First-principles data

Within DFT (PBEsol), CaCu (Pm-3m) (remark: without LO-TO splitting) is found to have a highest phonon wavenumber at q = 0 (without LO–TO splitting) of 167 1/cm.
Within DFT (PBEsol), SrSnHgO₂I₂ (Cm) (remark: without LO-TO splitting) is found to have a highest phonon wavenumber at q = 0 (without LO–TO splitting) of 504 1/cm.
Nb4AsP3 (Pmm2) (-4.5% biaxial strain in the (001) plane) was studied in DFT (r2SCAN) (remark: without LO-TO splitting), where its highest phonon wavenumber at q = 0 (without LO–TO splitting) equals 406 1/cm.
Rb2NaAgTiTe4 (C222) was studied in DFT (PBEsol) (remark: without LO-TO splitting), where its highest phonon wavenumber at q = 0 (without LO–TO splitting) equals 280 1/cm.
In₃AlNAs₃ (Cm) was studied in DFT (PBEsol) (remark: without LO-TO splitting), where its highest phonon wavenumber at q = 0 (without LO–TO splitting) equals 599 1/cm.
Within SevenNet-l3i5 (machine-learned potential), ZrPbO4 (I-4m2) (remark: without LO-TO splitting) is found to have a highest phonon wavenumber at q = 0 (without LO–TO splitting) of 581 1/cm.
Within DFT (r2SCAN), GeSiN₂O (Cc) (remark: without LO-TO splitting) is found to have a highest phonon wavenumber at q = 0 (without LO–TO splitting) of 1009 1/cm.
Zn4S3Se (P-4m2) (at 8 GPa) was studied in hybrid DFT (HSE06) (remark: without LO-TO splitting), where its highest phonon wavenumber at q = 0 (without LO–TO splitting) equals 364 1/cm.
VAu3 (Pm-3m) was studied in DFT (PBEsol) (remark: without LO-TO splitting), where its highest phonon wavenumber at q = 0 (without LO–TO splitting) equals 174 1/cm.
Within DFT (PBEsol), Co3Ni (Pm-3m) (at 6 GPa) (remark: without LO-TO splitting) is found to have a highest phonon wavenumber at q = 0 (without LO–TO splitting) of 276 1/cm.
Within DFT (r2SCAN), CsRbSrS₂O₈ (R3m) (cell parameters taken from CsRbSrSe₂O₈) (remark: without LO-TO splitting) is found to have a highest phonon wavenumber at q = 0 (without LO–TO splitting) of 1161 1/cm.
Within DFT (r2SCAN), ordered RbInSi₀.₅Ge₁.₅O₆ (P1) (cell parameters taken from K₂In₂SiGe₃O₁₂) (remark: without LO-TO splitting) is found to have a highest phonon wavenumber at q = 0 (without LO–TO splitting) of 991 1/cm.
Within EAM (force field), L10 NiPd (P4/mmm) (remark: without LO-TO splitting) is found to have a highest phonon wavenumber at q = 0 (without LO–TO splitting) of 254 1/cm.
Within DFT (r2SCAN), In₅AlP₄As₂ (P3m1) (+1.6% (0001) biaxial strain) (remark: without LO-TO splitting) is found to have a highest phonon wavenumber at q = 0 (without LO–TO splitting) of 423 1/cm.
Within DFT (PBEsol), ScAlTa₂O₈ (Imm2) (remark: without LO-TO splitting) is found to have a highest phonon wavenumber at q = 0 (without LO–TO splitting) of 850 1/cm.
Within DFT (PBEsol), BaAuSi₃ (I4mm) (remark: without LO-TO splitting) is found to have a highest phonon wavenumber at q = 0 (without LO–TO splitting) of 348 1/cm.
Within PET-OMat-S (machine-learned potential), V₂MoRh (Fm-3m) (remark: without LO-TO splitting) is found to have a highest phonon wavenumber at q = 0 (without LO–TO splitting) of 223 1/cm.
Within DFT (PBEsol), NaMg₄Sb₃ (R-3m) (remark: without LO-TO splitting) is found to have a highest phonon wavenumber at q = 0 (without LO–TO splitting) of 300 1/cm.
europium oxychloride (R-3m) was studied in DFT (PBEsol) (remark: without LO-TO splitting), where its highest phonon wavenumber at q = 0 (without LO–TO splitting) equals 410 1/cm.
Within PET-OMAD-S (machine-learned potential), Si2CSn (Fmm2) (+3% biaxial strain in the (010) plane, other dimensions held) (remark: without LO-TO splitting) is found to have a highest phonon wavenumber at q = 0 (without LO–TO splitting) of 645 1/cm.
Within hybrid DFT (HSE06), ZrAu₂ (I4/mmm) (cell parameters taken from NbAu₂) (remark: without LO-TO splitting) is found to have a highest phonon wavenumber at q = 0 (without LO–TO splitting) of 205 1/cm.
Nb₆Pt₃CuNi₂ (C2/m) (under 10 GPa pressure) was studied in DFT (PBEsol) (remark: without LO-TO splitting), where its highest phonon wavenumber at q = 0 (without LO–TO splitting) equals 290 1/cm.
N2S3O (Cc) (at 4 GPa) was studied in MACE-MPA-0+D3(BJ) (machine-learned potential) (remark: doubtful: it relaxed to a cell whose proportions differ from the given one's by over 8%; without LO-TO splitting), where its highest phonon wavenumber at q = 0 (without LO–TO splitting) equals 1004 1/cm.
ordered Ga₀.₈Al₀.₂P₀.₈As₀.₂ (Imm2) (-0.8% (010) biaxial strain) was studied in DFT (PBEsol) (remark: without LO-TO splitting), where its highest phonon wavenumber at q = 0 (without LO–TO splitting) equals 452 1/cm.